Computed values

Formula  Symmetry  Method  Result
K₃CeP₂O₈  P2₁/m  HSE  theoretical band gap 4.8 eV
Ca3In2Ga9  Immm  r²SCAN  plasma frequency 5.16 eV; rms Fermi velocity 8.20 ×10⁵ m/s; resistivity times mean free path 16.3 ×10⁻¹⁶ Ω m²; lowest plasma frequency 4.65 eV; highest plasma frequency 5.59 eV; resistivity times mean free path along best axis 15.0 ×10⁻¹⁶ Ω m²